First-principles data

| Crystal | Symmetry | Method | Remark | Result |
|---|---|---|---|---|
| trigonal PbMgS₂ | P3m1, No. 156 | r2SCAN meta-GGA | - | crystal density 4.359 g cm⁻³; mean distance to the closest neighbouring atom 2.544 Å; a 4.081 Å; lattice constant c 7.809 Å; average distance from the Mg site to its 4 nearest neighbors 2.470 Å |
| tetragonal HfCr₃N₂ | P4mm, No. 99 | rSCAN | doubtful | N(E) within ~0.2 eV of EF 0.396 states/eV per atom; spin polarization near EF -4.80 %; largest local magnetic moment (spin contribution) 2.925 μB |
| trigonal Cr₂VWN₄ | P3m1, No. 156 | RPA@r2SCAN | - | formation enthalpy -0.4 eV/atom |
| trigonal LaLuO₃ | P3m1, No. 156 | SevenNet-0 (machine-learned potential) | - | atomic volume 15 Å³ per atom |